- bare Si(111)-(2×2) with adatoms and rest atoms, with adsorbed HfCl4, coverage 0.65 × 10¹⁴ cm⁻², molecular state: RPA@PBEsol//r2SCAN+rVV10 (remark: not checked against measurements; partly dissociated, with a bond stretched by over 18%; at best metastable, as a reacted form is lower in r2SCAN+rVV10) adsorption energy (negative if bound) -1.15 eV
- B substituting for Si together with added H near the amorphous SiO2/amorphous InGaZnO4 interface (structural model 2), in the amorphous SiO2, 3.0 Å away from interface 1: r²SCAN (remark: one site in one model; not checked against measurements) binding energy (positive if bound) relative to a free H atom (charge 0 before and after) 5.42 eV, binding energy (positive if bound) relative to a free H atom (Fermi level at the VBM of amorphous InGaZnO4) 5.42 eV
- amorphous In-Zn-O with In:Zn = 1:2, O atom (bonded to 2 In and 1 Zn; to 3 In and 1 Zn without the defect; 2.16 Å from the defect) at an O vacancy (charge +2; the missing O was bonded to 3 In and 2 Zn; nearest metals Zn at 2.2 Å, In at 2.4 Å, In at 2.4 Å, Zn at 2.4 Å and In at 2.6 Å): HSE06 on r2SCAN geometries (remark: such values missed their lab check; a learned potential made the glass) quadrupole coupling C_Q of ¹⁷O 4.64 MHz
- amorphous multicomponent oxide with In, Ga and Zn cations in a mole ratio of 4:1:1, Ga atom (bonded to 5 O at 1.85 to 2.07 Å) (the lower in coupling of 2 such), sample 2, generated by quenching, no defect introduced: LAK on r2SCAN geometries (remark: such values missed their lab check; a learned potential made the glass) quadrupole coupling C_Q of ⁷¹Ga -12.3 MHz